First-principles data

Crystal & Symmetry & Case & Method & Remark & Result \\
\hline
initially bare Si(100), with buckled dimers (p(2×2)), after adsorbing 5.1 I per nm² & - & removal of one surface atom as SiI4(g), 1.18 nm² cell & rev-vdW-DF2//r2SCAN+rVV10 & not checked against measurements; an upper bound & removal energy (at the easiest site found, with any ligands taken from the surface) 5.97 eV \\
a-Al₂O₃/a-InGaZnO₄ stack & - & O atom (bonded to 3 Al at 1.80 to 1.98 Å; 4.7 Å from the defect's centre; 1.2 Å into the amorphous Al2O3 from the interface) at an O vacancy (charge +2; 2.0 Å into the amorphous Al2O3 from the interface) in a stack & r2SCAN ΔSCF on HSE06 geometries & atoms' shifts narrowly missed their lab check; one small model of the interface; includes a wider rearrangement of the stack; not converged with the cell's size & core-level O 1s binding-energy shift (relative to the mean line inside the amorphous Al2O3 without the defect) 0.72 eV \\
hydroxylated hexagonal La₂O₃(0001) at a coverage of 10.0 OH per nm² & - & band of the O-H stretch of OH bonded to Hf and La (one mode per cell) at the reacting site after the step O-HfCl3* + H2O → O-HfCl2(OH)* + HCl (earlier: HfCl4 binds at O-H and loses Cl as HCl), cell area 1.2 nm² & rev-vdW-DF2 & such values missed their lab check in r2SCAN+rVV10; one of several forms of this termination; the product may have lower forms & harmonic wavenumber 3687 cm-1 \\
Sb on one top-plane N site of the N-terminated ε-TaN(101̄1) surface & - & antimony relaxes away from the ideal site & BEEF-vdW on rescaled rev-vdW-DF2 geometries & the same calculation in rev-vdW-DF2 missed its lab check on pure metals; metastable, as the impurity lies lower away from the site & substitution energy (Sb taken from gaseous SbH3 minus 3/2 H2, N returned to gaseous NH3 minus 3/2 H2) -0.73 eV; segregation energy (from the like site 4.8 Å deep, negative if this site is favored) -8.98 eV \\
hydroxylated rutile SnO₂(110) with 4.7 terminal OH and 4.7 bridging OH per nm² & - & reaction O-Sn(NMe2)3* + O → O-SnO(NMe2)2* + NMe2 (ligand's substitution by a radical; following O-H* + Sn(NMe2)4 → O-Sn(NMe2)3* + HNMe2; the grafted Sn is bonded to one O and one OH of the surface), 1.29 nm² surface cell & r2SCAN+rVV10 & not checked against measurements; sensitive to the slab's thickness; the starting surface has a lower form & reaction energy (from the separated reactants to the separated products) -1.69 eV \\
MoOCl₄ on Si-terminated tetragonal MoSi₂(112) with 16.9 preadsorbed Si atoms/nm² & - & surface cell area 1.24 nm² & rev-vdW-DF2 & this method missed its lab check on clean surfaces; the surface itself rearranges; the layer rearranges into a lower form than its reference; it may split as it lands; the layer has a lower arrangement that the search missed & change in adsorption energy from the clean surface (positive if weaker) 0.03 eV \\
bare monoclinic ZrO₂(1̄11) substrate & - & ordered monolayer of the carboxylic acid C7HF5O2 (R-COOH → RCOO* + H*, R = pentafluorophenyl, H* on a surface anion), areal density 3.38 nm⁻², 3-molecule supercell & BEEF-vdW on rev-vdW-DF2 geometries & not checked against measurements & reaction energy per molecule (from the uncoated surface and the gas, negative if favourable) -2.27 eV \\
bare Cu(111) & - & As atom (bonded to 3 N, and to Cu of the surface) of intact adsorbed As(NMe2)3, coverage 1.14 per nm² & r2SCAN on r2SCAN+rVV10 geometries & - & Bader charge of As (ground state) 1.36 e; Bader charge of As (with the core hole, counting its charge) 1.09 e; adsorbate's gain of Bader electrons with the core hole (which overstates the charge transfer) 0.81 \\
hydrogenated a-SiC containing 42 atom % H (Si₄₀C₄₄H₆₀ supercell) & - & reaction Si-C + H2S → Si-SH + H-C of one molecule with one Si-C bond, at one 1.86 Å bond picked as typical, with the attacked Si bonded to 1 H and 3 C, and the leaving C to 4 Si at angles of 95°, 104° and 109° to the bond, before the molecule comes & r2SCAN+rVV10 & the glass is a bond-switching model & Bader charge of the attacked Si 2.76 e; Bader charge of the leaving C -2.66 e \\
NbC & Fm-3m & Cl trapped at a vacancy of Nb, Cl next to 5 Nb and 9 C, host C displaced off the lattice sites, including the vacancy's formation, Cl taken from HCl with release of H2, removed Nb referred to the pure element & r²SCAN & not checked against measurements; the defect's cell may have distorted, which slightly raises its energy & solution energy (without zero-point energy) 7.06 eV; solution energy (with zero-point energy) 7.06 eV \\
surface reaction CH₂(ads) + O(ads) → CH(ads) + OH(ads) on Ir(100) & - & - & optB88-vdW//rev-vdW-DF2 & the same calculation in rev-vdW-DF2 missed its lab check; a lower minimum lies just before the saddle & activation barrier from the separately adsorbed reactants 0.59 eV \\
aqueous Ga(OH)F(H2O)-NHGa(OH)2(H2O) & - & before any attack on the bond shown by the dash & ωB97M-V/SMD//B3LYP-D4 & - & Ga-N Wiberg bond order (bond to the leaving group) 0.52; intrinsic atomic orbital charge on the central Ga 1.42 e; intrinsic atomic orbital charge on the leaving N -0.96 e; HOMO energy -10.938 eV; LUMO energy (may be a diffuse state) 0.304 eV \\
Cu2Al3 & P-3m1 & free-standing 0.62 nm diameter [10-10] nanowire, 15 atoms per repeat, as Al9Cu6 & r²SCAN & not checked against measurements; magnetic here, unlike the bulk, perhaps spuriously & excess energy over the bulk crystal (0 K) 0.902 eV/atom; excess energy per nominal surface area (0 K) 1.56 J/m² \\
bare C54-TiSi2(001) & - & Si atom (bonded to 3 H and N, and to Ti of the surface) of intact adsorbed SiH3(NiPr2), coverage 0.64 per nm² & r2SCAN+rVV10 & the thin slab distorts; the surface is metastable, as it has a lower form; a bond of the surface opens & shortest bond length Si-H 1.50 Å; longest bond length Si-H 1.70 Å; bond length Si-N 1.74 Å; bond length Si-Ti (to the surface) 2.62 Å; height above the adsorbate-free surface's top heavy atom 2.1 Å \\
short-circuited metal-ferroelectric-metal capacitor with (001)-oriented Pca21 HfO₂ and RhAl(110) electrodes & - & 8 cation planes thick, CsCl-type RhAl strained to fit the film, abrupt single-domain model, polarization counted from cubic fluorite, polarized from bottom to top, with one O moved from the film's outermost layer into the electrode at the bottom interface, one per 79 Å², neutral cell & r2SCAN+rVV10 & not checked against measurements; an electrode reconstructed & distance from the moved O to the nearest Al (after relaxation) 1.76 Å \\
RuH(PF₃)₃* dissociation into RuH(PF₃)₂* and PF₃* on the Al/Ru-terminated RuAl(110) surface & - & - & harmonic transition-state theory on r2SCAN+rVV10//rev-vdW-DF2 & the same calculation in rev-vdW-DF2 missed its lab check on barriers; an earlier saddle may be higher; the slab's lower magnetic state isn't used & log10 of the forward rate constant in s⁻¹ (200 °C) 9.2; log10 of the forward rate constant in s⁻¹ (300 °C) 9.7; log10 of the forward rate constant in s⁻¹ (400 °C) 10.1; log10 of the backward rate constant in s⁻¹ (300 °C, per site at unit coverages) 4.1 \\
SnO2 (P42/mnm) with Te on 4.17% of the Sn sites (1.1×10²¹ cm⁻³) & - & periodic array of neutral dopants, at the undoped r2SCAN lattice, no spin-orbit coupling & LAK on r2SCAN geometries & not checked against measurements; the conduction band edge is ill-defined & shift on doping of the lowest level into which the conduction band edge splits -1.001 eV; spectral weight of the lowest level into which the conduction band edge splits 49 %; shift on doping of the second-lowest level into which the conduction band edge splits 0.695 eV; spectral weight of the second-lowest level into which the conduction band edge splits 49 % \\
monoclinic β-Ga₂O₃ (C2/m) with 4.17% of the Ga atoms replaced by Pb (1.6×10²¹ cm⁻³) & - & periodic neutral impurity centers of C_1h symmetry, 6 O in the first coordination shell, pristine r2SCAN lattice vectors, non-SOC calculation & LAK on r2SCAN geometries & not checked against measurements; another form is close in energy, and other methods may prefer it & magnetic moment per dopant 1 μB; magnetic moment on Pb 0.37 μB; magnetic moment on Pb's neighbors 0.60 μB \\
protonolysis reaction IrCl(CO)₃(g) + H₂O₂(g) → Ir(OOH)(CO)₃(g) + HCl(g) & - & - & ωB97X-D3(BJ) & - & reaction entropy at 298 K and 1 bar -7.0 J/(mol K); zero-point contribution to the reaction enthalpy -10.5 kJ/mol \\
amorphous indium zinc oxide with an atomic In:Zn ratio of 5:1 & - & O atom (neighbours In at 2.03 Å (which has 5 O), In at 2.08 Å (4 O), In at 2.16 Å (6 O); 3.38 Å from the defect) at an O vacancy holding one H (charge 0; as H on metal; the missing O was bonded to 3 In; nearest metals In at 2.1 Å, In at 2.1 Å, In at 2.2 Å, In at 3.1 Å and Zn at 3.5 Å) & r²SCAN & a learned potential made the glass; the structure isn't a minimum in HSE06; it may ionize in a larger cell; this form is never the stable one in HSE06 & net s spin on the atom (in its PAW sphere) 0.007 electrons; net p spin on the atom (in its PAW sphere) 0.103 electrons \\
zinc-blende ZnS & F-43m & Co on Zn's site, in the growth that favours it most, with chemical potentials relative to the elements of -0.32 eV for Co and -1.23 eV for Zn & r2SCAN with HSE06 band edges & the defect may not keep this charge in a larger cell; not checked against measurements & formation energy with Fermi level at valence band top (charge +1) 0.24 eV \\
fluorinated monoclinic HfO2(001), with 7.6 bridging F per nm² & - & C atom (bonded to 3 F and C; C-F 1.31 to 1.42 Å, C-C 1.55 Å) of intact adsorbed hexafluoroacetylacetone (enol), coverage 0.95 per nm² & r2SCAN ΔSCF on r2SCAN+rVV10 geometries & its lab check passed, but had no case like this; one of several forms of this termination; the surface is metastable, as it has a lower form; at best metastable, as a reacted form is lower & core-level C 1s binding energy (from the vacuum level of the adsorbate-free surface, calibrated to one measured line) 298.45 eV \\
the aqueous cleavage of the Si-Si bond of SiH2(SiH3)-SiH3 (a cluster model of silicon) by F⁻ & - & 6 further explicit waters, etchant at 1 mol/L, associative path & ωB97M-V/C-PCM//B3LYP-D4 & this method missed its lab check & Gibbs energy of the product complex relative to the separated reactants (25 °C) -35.0 kJ/mol \\
BN (boron nitride) & F4̄3m & hydrogen–vacancy complex (Hᵢ–V_B), charge -1, spin 1/2, about Cs symmetry, nucleus: N with 3 B at 1.48 to 1.50 Å, 2.77 Å from the atom with the most spin, mean of 2 alike & r2SCAN on HSE06 geometries & - & quadrupole coupling eQVzz/h of ¹⁴N -2.30 MHz; net spin on the atom (in its Voronoi cell) 0.091 electrons \\